Simulation summary

HISS run on IrNiSn4 in P4/mmm finished: volume = 20 Å³/atom
MACE-MPA-0 (machine-learned potential) run on In6AlAs6Sb in R3m finished: formation energy = -0.2 eV/atom
HSE06 hybrid DFT run on Au4Ag3 in I4/mmm finished: density of states within about 0.2 eV of the Fermi level = 0.253 states/eV per atom
HSE06 hybrid DFT run on wurtz-stannite Cu2CdSiSe4, +2.25% shear strain between [100] and [001] finished: lowest optical phonon at the zone centre (negative if imaginary) = 43.38 cm⁻¹
HSE12s run on Ga4C2SSe in I-4, on the lattice of Al4C2SSe finished: computed smallest direct gap = 2.150 eV
r2SCAN+D3(BJ)-ATM run on GeCu2O4 in Fddd, +1% biaxial strain in the (110) plane finished: computed band gap = 0.9 eV
r2SCAN meta-GGA run on CuCdZn5Se7 in R3m finished: formation energy = -0.7 eV/atom
optB86b-vdW run on Pt5Sn in P-62m finished: formation energy = -0.2 eV/atom
rVV10 run on Ge4S5Se3 in Pm finished: bulk modulus = 39 GPa
DFT (PBEsol) run on Fr2PI5 in I4mm finished: elastic constant C33 = 14.68 GPa, elastic constant C44 = 7.48 GPa, highest zone-centre vibration of the computed cell = 317.2 cm⁻¹, Poisson's ratio (Hill average) = 0.272, longitudinal speed of sound in a polycrystal = 1.793 km/s, transverse speed of sound in a polycrystal = 1.003 km/s
r2SCAN+rVV10 run on MnPtF6 in R-3 finished: largest spin moment on one atom = 4.359 μB
AK13 run on PbMg3SeTe3 in P3m1 finished: electron effective mass = 1.06 m_e